At the PBEsol Born charges level, the cell's unreacted Si-H bonds (8, held in place) around the step Si-H* + SiMe3(NMe2) → Si-SiMe3* + HNMe2 on (0001) face of 4H-SiC with each surface silicon capped by a single hydrogen atom (simulation cell of 1.0 nm²) (remark: not checked against measurements; the product may have lower forms; rough, from few k-points) shows a post-reaction IR intensity summed over their stretching modes, with the field perpendicular to the surface of 96 km/mol.

At the PBEsol Born charges level, the cell's unreacted N-H bonds (22, held in place) around the step N-H* + SiH3(NiPr2) → N-SiH3* + HNiPr2 on β-Si<sub>3</sub>N<sub>4</sub>(0001) with NH<sub>2</sub> and NH coverages of 6.0 and 6.0 nm⁻² (simulation cell of 1.5 nm²) (remark: not checked against measurements; the product may have lower forms; rough, from few k-points) shows a post-reaction IR intensity summed over their stretching modes, with the field perpendicular to the surface of 210 km/mol.

According to PBEsol Born charges, the cell's unreacted Si-H bonds (14, held in place) around the step Cl* + H* → HCl(g) (with one atom from each of two neighbouring top atoms that aren't dimerised (SiH-Cl and SiH-H); each site atom also has an outer H) on otherwise H-passivated Si(001)-(2×1) surface (simulation cell of 2.4 nm²) (remark: not checked against measurements; the product may have lower forms; rough, from few k-points) has a post-reaction IR intensity summed over their stretching modes, with the field perpendicular to the surface of 187 km/mol.

According to PBEsol Born charges, the cell's unreacted O-H bonds (5, held in place) around the step O-H* + Hf(MeCp)2Me(OMe) → O-Hf(MeCp)2(OMe)* + CH4 on (101)-oriented alpha-cristobalite SiO<sub>2</sub> with 4.9 Q3 Si-OH surface sites per nm² (simulation cell of 1.6 nm²) (remark: not checked against measurements; the product may have lower forms; rough, from few k-points) has a post-reaction IR intensity summed over their stretching modes, with the field perpendicular to the surface of 26 km/mol.

According to PBEsol Born charges, the cell's unreacted Ge-H bonds (4, held in place) around the step O-H* + Hf(NEtMe)4 → O-Hf(NEtMe)3* + HNEtMe on Ge(100)-(2×1) with 0.5 ML OH and 0.5 ML H (one of each on every dimer, OH all on one side of the row) (simulation cell of 1.3 nm²) (remark: not checked against measurements; the product may have lower forms; rough, from few k-points) has a post-reaction IR intensity summed over their stretching modes, with the field perpendicular to the surface of 54 km/mol.